{"formula": "InGaZnO4 (amorphous)", "case": "metal with a share of the trapped electrons at an O vacancy holding one H (charge -1; with two electrons trapped on metals)", "xc": "r²SCAN ΔSCF", "remark": "not checked against measurements; a learned potential made the glass; some sites may ionize in a larger cell; some sites include a lasting rearrangement of the glass; most sites are probably less stable than at charge +1", "intersite spread in the chemical shift of the Zn 2p photoelectron binding energy (1σ, restricted to the 27 sites where that atom is Zn) [eV]": 0.32}
{"formula": "a-GaZnO (Ga:Zn = 1:1)", "case": "nearest metal to an H on metal at interstitial H (charge -1)", "xc": "HSE06 ΔSCF on r²SCAN geometries", "remark": "not checked against measurements; a learned potential made the glass; some sites aren't minima in HSE06; some sites include a lasting rearrangement of the glass; most sites probably have a lower form", "intersite spread in the chemical shift of the Zn 2p photoelectron binding energy (1σ, restricted to the 25 sites where that atom is Zn) [eV]": 0.32}